First-principles data

Task: estimate the HSE result for InGa2AlO6 in P-1.
Answer: computed band gap 4.16 eV

Task: estimate the Boltzmann equation in r²SCAN result for Ag1 In1 Mg2 Te4 in I-42m, no. 121 (temperature: 300).
Answer: mean lattice thermal conductivity at 300 K by the Boltzmann equation in r2SCAN 2.78 W/(m K), lattice thermal conductivity in its worst direction at 300 K by the Boltzmann equation in r2SCAN 2.66 W/(m K), ratio of the best direction's lattice thermal conductivity to the worst's at 300 K by the Boltzmann equation in r2SCAN 1.07 and mean width of the phonons, as a share of their frequency, in r2SCAN at 300 K 1.5 %

Q: What does Boltzmann equation in r²SCAN+rVV10 give for Sb2 Se5 Sn2 in P-3m1, no. 164?
A: The mean width of the phonons, as a share of their frequency, in r2SCAN with dispersion forces at 300 K is 12.8 %.

Q: What does r²SCAN give for Ga2 Y1 (11-22) in P6/mmm, no. 191?
A: The work function is 4.02 eV.

Q: What does r²SCAN give for Sc1 Ti3 in P63/mmc, no. 194?
A: The formation energy is 0.07 eV per atom.

Q: What does r²SCAN give for Ti2InN in P63/mmc?
A: The volume is 14.4 Å³ per atom.

Task: estimate the Boltzmann equation in r²SCAN, with Zn's mass set to 24.3 result for ordered Mg0.8Zn0.2Se in R3m, no. 160 (temperature: 300, mass of: Zn, mass: 24.3).
Answer: mean lattice thermal conductivity at 300 K by the Boltzmann equation in r2SCAN, with one element's mass changed 17.94 W/(m K), lattice thermal conductivity in its best direction at 300 K by the Boltzmann equation in r2SCAN, with one element's mass changed 18.97 W/(m K), lattice thermal conductivity in its worst direction at 300 K by the Boltzmann equation in r2SCAN, with one element's mass changed 15.87 W/(m K), ratio of the best direction's lattice thermal conductivity to the worst's at 300 K by the Boltzmann equation in r2SCAN, with one element's mass changed 1.20, mean lattice thermal conductivity with one isotope of each element at 300 K by the Boltzmann equation in r2SCAN, with one element's mass changed 19.32 W/(m K) and mean width of the phonons, as a share of their frequency, at 300 K by the Boltzmann equation in r2SCAN, with one element's mass changed 0.81 %

Task: estimate the r²SCAN result for Be1 Cd1 Ge2 N4 in I-4, no. 82.
Answer: shear modulus 99 GPa and Young's modulus 251 GPa

Q: What does r²SCAN+rVV10 give for Bi4 O18 Sr2 Ti5 in Aea2, no. 41?
A: The shear modulus is 66 GPa and the Young's modulus is 163 GPa.

Q: What does r²SCAN give for Al1 Co2 Zr1 in Fm-3m, no. 225?
A: The shear modulus is 99 GPa and the Young's modulus is 244 GPa.

Q: What does r²SCAN+U give for Mg30 Nb1 O32 V1 in P4/mmm, no. 123?
A: The net magnetic moment is 0.00 μB per atom.

Task: estimate the r²SCAN result for La4Mg in I4/m (spin-orbit: if heavy).
Answer: logarithmic mean energy of the phonons that couple in r2SCAN, with any correction for spin-orbit coupling 4.8 meV, London penetration depth without defects in r2SCAN, with any correction for spin-orbit coupling 96 nm, coherence length without defects in r2SCAN, with any correction for spin-orbit coupling 16 nm, spread of the superconducting gap over the Fermi surface in r2SCAN, with any correction for spin-orbit coupling 19 % and product of λ and the phonons' mean square energy in r2SCAN, with any correction for spin-orbit coupling 75 meV²

Q: What does r²SCAN give for P1 Tl1 (211) in F-43m, no. 216?
A: The surface energy is 0.48 J/m².

Task: estimate the HSE result for ordered InSb0.5As0.5 in P-4m2, no. 115 (temperature: 300) (remark: without scattering by electrons).
Answer: lattice thermal conductivity in its best direction at 300 K by the Boltzmann equation in HSE06 14.88 W/(m K), mean lattice thermal conductivity with one isotope of each element at 300 K by the Boltzmann equation in HSE06 14.44 W/(m K), lattice thermal conductivity along a at 300 K by the Boltzmann equation in HSE06 14.88 W/(m K), lattice thermal conductivity along b at 300 K by the Boltzmann equation in HSE06 14.88 W/(m K) and lattice thermal conductivity along c at 300 K by the Boltzmann equation in HSE06 13.42 W/(m K)

Q: What does r²SCAN+rVV10 give for Ag1 In1 Te3 Zn1 (100) in C2221, no. 20?
A: The surface energy is 0.45 J/m².

Task: estimate the r²SCAN result for Al8 Co1 Sr2 in P4/mmm, no. 123.
Answer: volume 19.7 Å³ per atom